First-principles data

- ThMn3NiP12 (space group R-3): r2SCAN meta-GGA ρ 5.63 g cm⁻³, energy above the lowest-energy combination of other phases 38 meV per atom, cohesive energy E_c 4.11 eV/atom, D(E_F) 0.03 per eV per atom
- RbBaSr₃MgSbTe₄ (space group P4/nmm): r2SCAN meta-GGA total magnetic moment per atom 0.00 μB per atom